First-principles data

DFT-LDA gives anatase TiO2 co-doped with 1 Mg and 2 Sb on Ti sites per 16 formula units (lowest arrangement found, stress-free, space group C2, the ideal anatase cell's axes a ≤ b) (remark: the same calculation in PBEsol on the r2SCAN+rVV10 structure missed its lab check) an optical permittivity along a of 6.03, an optical permittivity along b of 6.03 and an optical permittivity along c of 5.72.
r2SCAN meta-GGA predicts that N on O's site near the interface of amorphous Al2O3 on amorphous In3GaZn2O8 (0.1 Å into the amorphous In3GaZn2O8 from interface 1, at a site bonded to 1 Al + 1 Ga + 1 In) (remark: one site in one model; includes a wider rearrangement of the stack; not converged with the cell's size; its depth differs with its charge; the same calculation in HSE06 missed its lab check) has an effective correlation energy U (charge +1) of -0.88 eV.
r2SCAN on r2SCAN+rVV10 geometries predicts that a C atom (in C4H13N2Si; bonded to N and 3 C) of the adsorbed product of the step N-SiH2(NHtBu)* + NH2 → N-SiH(NH2)(NHtBu)* + H (earlier: SiH2(NHtBu)2 binds at N-H and loses NHtBu as tBuNH2) on β-Si3N4(0001) with 6.0 NH2 and 6.0 NH per nm² (coverage 0.67 per nm²) (remark: the product may have lower forms) has a Bader charge of C (ground state) of 0.45 e, a Bader charge of C (with the core hole, counting its charge) of -0.68 e and an adsorbate's gain of Bader electrons with the core hole (which overstates the charge transfer) of 0.11.
finite-field PBEsol predicts that those unreacted N-H bonds that were held in place (13 per cell) around the step N-H* + SiMe3(NMe2) → N-SiMe3* + HNMe2 on (10-10) surface of GaN with one NH2 group bonded to each outermost gallium and one hydrogen atom to each outermost nitrogen (1.0 nm² cell) (remark: not checked against measurements; another conformer than in r2SCAN+rVV10; each bond is taken as a local mode) has a summed infrared intensity of their stretches (before the step, field normal to the surface) of 64 km/mol.
HSE06-D3(BJ)//r2SCAN+rVV10 gives the etch step (*N)(*O)2Si(NH2) + HF(g) + HF(g) → (*N)(*O)SiF(NH2) + *OH + HF(g) (HF breaking the Si-O back bond, with a second HF as the proton's relay) on a-Si2N2O slab carrying 1.7 NH2, 3.4 OH and 3.4 NH per nm² of surface (at the Si that starts bonded to O at 1.63, O at 1.64, N at 1.71 and N at 1.72 Å, whose 1.63 Å bond breaks, 1.18 nm² cell) (remark: not checked against measurements; its edge-sharing tetrahedra may be unusually reactive; one patch of a glass that a learned potential made; one site of one small amorphous model; the surface is metastable, as it has a lower form) a reaction energy (from the separated reactants to the separated products) of -0.29 eV and a reaction energy (from the separated reactants to the adsorbed products, before desorption) of -0.94 eV.
LAK ΔSCF on r2SCAN geometries predicts that a Ga atom (neighbours O at 1.81, 1.84, 1.84 and 1.89 Å; nearest metal Zn at 2.87 Å; 3.58 Å from the defect) at interstitial H (charge +1; as a hydroxyl; nearest metals Zn at 2.4 Å, Ga at 2.4 Å, Ga at 2.6 Å, Zn at 2.6 Å and Ga at 2.8 Å) in amorphous ternary oxide containing gallium and zinc in a mole ratio of 2 to 1 (remark: not checked against measurements; a learned potential made the glass; includes a lasting rearrangement of the glass; without the cell's charged background, about 0.2 eV higher per unit of positive charge) has a core-level Ga 2p binding-energy shift (relative to its element's mean in the defect-free film) of 0.09 eV.
r2SCAN + transition-state theory with a kT/h prefactor gives a Si dangling bond (backed by two Si and one Ge, a centre of the Pb family) near the interface of SiO2 on Si0.5Ge0.5(001) strained to Si (0.9 Å into the Si0.5Ge0.5 from interface 1, total charge 0, reaction: Si-H + H2O → Si-OH + H2) (remark: one path at one site in one model; the reactants have a lower arrangement; not checked against measurements) a log10 of the zero-point-corrected forward rate per second (at 125 °C) of -2.5 and a log10 of the zero-point-corrected forward rate per second (at 400 °C) of 4.0.
transition-state theory on HSE06-D3(BJ)//r2SCAN+rVV10 gives the reaction O-ZrCl3* + H2O → O-ZrCl2(OH)* + HCl (co-reactant's ligand exchange; following O-H* + ZrCl4 → O-ZrCl3* + HCl; the grafted Zr is bonded to one O and two OH of the surface) on hydroxylated Al2O3(0001) of the α phase, with 15.3 bridging OH groups per nm² (1.37 nm² cell) (remark: r2SCAN+rVV10 missed its lab check on barriers; the products lie above the transition state) a log10 of the rate of crossing the barrier in s⁻¹ (from the gas at 1 Torr, per free site, 100 °C) of 3.1, a log10 of the rate of crossing the barrier in s⁻¹ (from the gas at 1 Torr, per free site, 200 °C) of 3.2, a log10 of the rate of crossing the barrier in s⁻¹ (from the gas at 1 Torr, per free site, 300 °C) of 3.2, a log10 of the rate of crossing the barrier in s⁻¹ (from the gas at 1 Torr, per free site, 400 °C) of 3.3, a log10 of the rate constant of crossing the barrier in s⁻¹ (from the adsorbed state, 100 °C) of 4.2 and a log10 of the rate constant of crossing the barrier in s⁻¹ (from the adsorbed state, 200 °C) of 6.2.
r2SCAN meta-GGA predicts that an O atom (bonded to 3 In and 1 Ga; 3.92 Å from the defect) at an O vacancy with one H 3.6 Å away (charge -1; as H on metal; the missing O was bonded to 3 In; the metals nearest to the vacant site are Ga at 1.7 Å, In at 1.7 Å, In at 2.3 Å, In at 3.1 Å and In at 3.1 Å) in amorphous In-Ga-Zn oxide (In:Ga:Zn = 3:1:1) (remark: such values missed their lab check; a learned potential made the glass; it may ionize in a larger cell; metals trap two of the electrons, and in HSE06 such forms are almost never as stable as charge +1) has a quadrupole coupling C_Q of ¹⁷O of 1.83 MHz and a field-gradient asymmetry η of 0.65.
LAK ΔSCF on r2SCAN geometries predicts that an In atom (with a share of the trapped electrons; neighbours O at 2.18, 2.20, 2.35 and 2.49 Å; nearest metal In at 2.78 Å; 4.08 Å from the defect) at interstitial H (charge -1; as a hydroxyl; nearest metals Ga at 2.3 Å, Ga at 2.5 Å, Ga at 2.5 Å, Ga at 2.6 Å and In at 3.0 Å) in amorphous In-Ga oxide (In:Ga = 1:2) (remark: not checked against measurements; a learned potential made the glass; metals trap two of the electrons, and in HSE06 such forms are almost never as stable as charge +1; includes a lasting rearrangement of the glass; without the cell's charged background, about 0.2 eV higher per unit of positive charge) has a core-level In 3d binding-energy shift (relative to its element's mean in the defect-free film) of -0.50 eV.
HSE06 hybrid DFT predicts that C_W in 2H-WSe2 in No. 194 has a lowest stable charge of -2 e.
r2SCAN molecular dynamics gives the recoil ejection of HfF from the surface of non-crystalline HfO2 bearing 6.7 OH nm⁻², then with F in place of OH at 1.7 nm⁻² (kick along the outward normal to the group HfF as a whole, which has 5 Hf-O bonds to the surface and whose Hf lies 3.22 Å below the highest atom, 1.19 nm² cell at 0 K) (remark: not checked against measurements; may be off, as the trajectory didn't conserve energy well; a learned potential made the glass) an outward kinetic energy left to the HfFO(OH) once it has escaped (estimated after a recoil of 17.91 eV) of 2.11 eV.
RPBE on r2SCAN geometries gives Be_W in cubic W in No. 229 (remark: not checked against measurements) a solution energy (against bulk Be) of 1.01 eV.
RPBE//r2SCAN+rVV10 gives a neutral O atom on P's site in adsorbate-free InP(001) in the 2×4 mixed-dimer structure (2.77 nm² cell) (remark: r2SCAN+rVV10 missed its lab check; includes a rearrangement of the surface) a segregation energy from the seventh atomic layer to the top atomic layer (negative if favourable) of -0.43 eV.
RPBE//rev-vdW-DF2 predicts that the reaction Ni(EtCp)2* → Ni(EtCp)* + (EtCp)* on Ni/Si-terminated NiSi(010) (axes b < a < c) (remark: may include a sideways shift of the top layer, which this method favours; DFT didn't follow the whole path) has an activation barrier from the adsorbed reactant of 1.54 eV.
rev-vdW-DF2 gives the band of the symmetric Hf-O stretch of O bonded to C and Hf (mixed with the O-C stretch of CH3 bonded to O; one mode per cell) at the reacting site before the step O-Hf(OMe)3* + H2O → O-Hf(OH)(OMe)2* + MeOH (earlier: Hf(OMe)4 monomer binds at O-H and loses OMe as MeOH) on α-cristobalite SiO2(101) with 4.9 single silanols per nm² (1.6 nm² cell) (remark: not checked against measurements; less sure, as it couples to atoms that were held) an infrared intensity (per cell, field normal to the surface) of 22 km/mol.
HSE06 band edges on the r2SCAN+rVV10 line-up gives the monoclinic-phase (P21/c) ZrO2 (001) capacitor with shorted Ta-terminated TaN(111) top and bottom electrodes (8 cation planes thick, clamped to the polar phase's lattice, twofold axis a along the polar phase's long axis, rock-salt TaN strained to fit the film, abrupt single-domain model) (remark: this method missed its lab check) an electron barrier (mean of both interfaces) of 0.74 eV and a hole barrier (mean of both interfaces) of 4.55 eV.
PBEsol on rescaled r2SCAN geometries gives a free-standing 0.8 nm thick (100) film of CuAl2 in I4/mcm (8 atomic layers, both faces Al-terminated and cut 1.09 Å above the next Al layer, with 3.5 O atoms/nm² adsorbed in an ordered layer on the top face, 300 K, current along [001]) (remark: not checked against measurements; partly reconstructed from the ideal cut) a ballistic conductance per width of 5.05 G₀/nm, a ballistic conductance per cross-sectional area of 0.488 ×10¹⁵ S/m², a ratio to the bulk's ballistic conductance per area of 0.427, a ratio to the bulk's conductivity (at the same constant relaxation time) of 0.261 and a ratio to the clean film's ballistic conductance (along the same crystal direction) of 0.603.
r2SCAN + transition-state theory with a kT/h prefactor gives a regular Si-O bond adjacent to the SiO2/Si(001) interface (0.7 Å into the amorphous SiO2 from interface 1, total charge 0, reaction: among the atoms of Si-O + HF, a step that breaks F-H and forms Si-F and O-H) (remark: one path at one site in one model; a more direct path may be much lower; not checked against measurements) a log10 of the zero-point-corrected reverse rate per second (at 125 °C) of 9.8 and a log10 of the zero-point-corrected reverse rate per second (at 400 °C) of 11.3.
RPBE//rev-vdW-DF2 gives the reaction HI* → H* + I* on Ru(0001) precovered with 1.3 PhEt per nm² (1.59 nm² cell, PhEt: ethylbenzene) an activation barrier from the adsorbed reactant of 0.22 eV and a reverse activation barrier from the separately adsorbed products of 2.40 eV.
LAK on r2SCAN geometries predicts that an O atom (neighbours Zn at 1.88 Å (which has 4 O), Zn at 1.88 Å (4 O), Zn at 1.94 Å (4 O); 3.63 Å from the defect) at an O vacancy with one H 4.8 Å away (charge -1; as H on metal; the missing O was bonded to 1 In and 2 Zn; the metals nearest to the vacant site are In at 1.4 Å, Zn at 2.0 Å, Zn at 2.5 Å, Zn at 3.1 Å and Zn at 3.3 Å) in amorphous oxide with a metal composition of In:Ga:Zn = 1:1:2 (remark: such values missed their lab check; a learned potential made the glass; metals trap two of the electrons, and in HSE06 such forms are almost never as stable as charge +1) has a quadrupole coupling C_Q of ¹⁷O of 4.48 MHz and a field-gradient asymmetry η of 0.61.
r2SCAN+rVV10 predicts that a shorted capacitor of polar (Pca21) ZrO2 (111) between Ru(0001) electrodes (6 cation planes thick, hcp Ru strained to fit the film, abrupt single-domain model, polarization counted from cubic fluorite, with 1/2 O removed for each outermost cation at its top interface, polarized toward the top interface, planes counted from the interface that the polarization points away from) (remark: not checked against measurements) has an out-of-plane polar cation-anion offset in cation plane 1 of 0.14 Å, an out-of-plane polar cation-anion offset in cation plane 2 of 0.17 Å, an out-of-plane polar cation-anion offset in cation plane 3 of 0.16 Å, an out-of-plane polar cation-anion offset in cation plane 4 of 0.16 Å and an out-of-plane polar cation-anion offset in cation plane 5 of 0.16 Å.
rev-vdW-DF2//r2SCAN+rVV10 predicts that SiH2(NEt2)2 adsorbed on Ge(100)-(2×1), with one Cl on each dimer atom (coverage 0.39 per nm², intact) (remark: not checked against measurements) has an adsorption energy (negative if bound) of -0.47 eV.
r2SCAN+rVV10//rev-vdW-DF2 predicts that F* on C-precovered, Al/Rh-terminated RhAl(110) (7.9 C/nm²) (1.01 nm² cell) (remark: the same calculation in rev-vdW-DF2 missed its lab check on clean surfaces; the surface itself rearranges; the layer rearranges into a higher form than its reference, and a lower one may exist; an adsorbed state may be short-lived; the layer has a lower arrangement that the search missed; may include a further rebuilding of the surface; the layer is metastable) has an adsorption energy (negative if bound) of -5.92 eV and a change in adsorption energy from the clean surface (positive if weaker) of -1.37 eV.
HSE06 on r2SCAN geometries predicts that an O atom (bonded to 3 In; 3.75 Å from the defect) at interstitial H (charge -1; as a hydroxyl; nearest metals In at 2.5 Å, In at 2.6 Å, In at 2.6 Å, In at 2.7 Å and In at 3.0 Å) in amorphous In2O3 (remark: such values missed their lab check; a learned potential made the glass; it may ionize in a larger cell; metals trap two of the electrons, and in HSE06 such forms are almost never as stable as charge +1; includes a lasting rearrangement of the glass) has a quadrupole coupling C_Q of ¹⁷O of 5.64 MHz.
BEEF-vdW on rev-vdW-DF2 geometries gives an ordered monolayer of the amine C8H19N (R-NH2 → RNH2*, R = octyl) on clean wurtzite ZnO(10-10) (remark: this kind of calculation missed its lab check) a packing density with the lowest energy per molecule (out of 2.98, 3.98 and 4.47) of 2.98 molecules/nm².
r2SCAN+rVV10//rev-vdW-DF2 gives Ir(hfac)(CO)2* on Ir(100) (hfac: hexafluoroacetylacetonate) (remark: the same calculation in rev-vdW-DF2 missed its lab check on binding energies) a harmonic free energy of adsorption at 10 Pa (200 °C) of -2.82 eV, a harmonic free energy of adsorption at 10 Pa (300 °C) of -2.51 eV and a harmonic free energy of adsorption at 10 Pa (400 °C) of -2.21 eV.
DD-PBE0 on r2SCAN geometries gives one additional Rh atom in an amorphous borosilicate network with four B atoms per 15 Si atoms (charge 0, mean over cells) (remark: not checked against measurements; the glass is a bond-switching model) a barrier to migrate 10 Å from its lowest site of 0.79 eV.
r2SCAN with HSE06 band edges predicts that Er_Sc in monoclinic ordered Sc0.125Al0.875N in No. 8 (an ordered alloy, with the pure elements as reservoirs) (remark: the guest's 4f shell is frozen; not checked against measurements) has a formation energy with Fermi level in mid gap of 1.29 eV and a most stable charge with Fermi level in mid gap of 0.00 e.
collision-limit rate theory on PW6B95-D3(BJ)//ωB97X-D3(BJ) predicts that the gas-phase protolysis Cu(P(CH3)3)(acac) + HCOOH → Cu(P(CH3)3)(HCOO) + Hacac (Hacac: acetylacetone (enol), acac: acetylacetonate) (remark: the same calculation in ωB97M-V missed its lab check on rates; no saddle was found, and the real rate may be far lower) has a log10 of an upper bound on the rate constant in cm³ molecule⁻¹ s⁻¹ (100 °C, high-pressure limit) of -9.7, a log10 of an upper bound on the rate constant in cm³ molecule⁻¹ s⁻¹ (200 °C, high-pressure limit) of -9.5, a log10 of an upper bound on the rate constant in cm³ molecule⁻¹ s⁻¹ (300 °C, high-pressure limit) of -9.5 and a log10 of an upper bound on the rate constant in cm³ molecule⁻¹ s⁻¹ (400 °C, high-pressure limit) of -9.4.
rev-vdW-DF2 gives Sb_2/TiO2(110) (rutile, clean surface) (lowest form found, unreacted with the surface) (remark: the same calculation in r2SCAN+rVV10 missed its lab check; depends on the slab's thickness) a binding energy per atom against isolated adatoms (positive if bound) of 0.55 eV, an energy to detach one atom as an isolated adatom of 1.11 eV and a binding energy per atom against free atoms (positive if bound) of 2.13 eV.
r2SCAN+rVV10 on rescaled r2SCAN geometries gives vacancy-trapped nitrogen in cubic Au in No. 225 (N next to 3 Au, including the vacancy's formation, N taken from NH3 with release of H2) (remark: not checked against measurements) a solution energy (without zero-point energy) of 5.17 eV and a solution energy (with zero-point energy from r2SCAN) of 4.73 eV.